First-principles data

With HSE06 with spin–orbit coupling, we obtain for holes in TeO3 in Pnma a thermoelectric power (TEP) at 900 K with doping of 1e+18 per cubic centimetre of 850 μV/K, a thermoelectric power (TEP) at 900 K with doping of 1e+19 per cubic centimetre of 652 μV/K, a thermoelectric power (TEP) at 900 K with doping of 1e+20 per cubic centimetre of 454 μV/K and a thermoelectric power (TEP) at 900 K with doping of 1e+21 per cubic centimetre of 257 μV/K.